At the DFT (r2SCAN) level, LaNi2Sn2 [P21/m] (no spin) shows a formation energy of -0.6 eV/atom.
According to DFT (r2SCAN), the barium ruthenium palladium antimonide BaRuPdSb2 [P4/nmm, #129] has a formation energy of -0.7 eV/atom.
Measurements on HO2V (montroseite, Pnma) find a density of 4 g/cm³. According to r2SCAN+rVV10, lepidocrocite-type HO2V [Cmc21, #36] has a density of 3.85 g/cm³, an energy above competing phases of 33 meV/atom and a cohesive energy of 5.32 eV/atom.
At the hybrid DFT (HSE06) level, the sodium lanthanum sulfide NaLaS2 [P4/mmm, #123] shows a volume of 25 Å³/atom.
According to r2SCAN+rVV10, monoclinic Ag2CO3 has a shear modulus of 19 GPa and a Young's modulus of 52 GPa.
At the DFT (r2SCAN) level, YIr4B4 [P42/n] shows a density of 13.07 g/cm³, an energy above competing phases of -16 meV/atom, a cohesive energy of 7.00 eV/atom and a states at Fermi level of 0.24 per eV per atom.
According to DFT (r2SCAN), Fe2MnSb [Cmcm] has a net magnetic moment of 2.2 μB/atom.
According to r2SCAN+rVV10, SrBe3O4 [P-62c] has a density of 3.67 g/cm³, an energy above competing phases of -4 meV/atom and a cohesive energy of 6.16 eV/atom.